Calculated properties

crystal & space group & functional & result \\
\hline
ordered W0.5Mo0.5Te2 & P-6m2 & r²SCAN+rVV10 & conduction-band effective mass 0.55 m_e \\
Ni2MnMg2 & Immm & r²SCAN & magnetic moment at the Mg site -0.06 μ_B; magnetic moment at the Mn site 3.64 μ_B; magnetic moment at the Ni site 0.33 μ_B \\
Nb2Cd2O7 & Ima2 & r²SCAN shifted to the HSE06 gap & energy at which direct absorption first reaches 1 per micrometre 4.21 eV; computed absorption onset relative to the band gap 0.66 eV; energy at which direct absorption first reaches 10 per micrometre 4.59 eV; coefficient of direct absorption for 589 nm light 0.00 per μm; ideal PCE at 0.5 μm absorber thickness (direct transitions only) 0.0 % \\
Sc3Mg2Zr & P4/mmm & r²SCAN & magnitude of the Zr quadrupole coupling constant 14.3 MHz; highest NQR transition frequency for Zr 4.30 MHz \\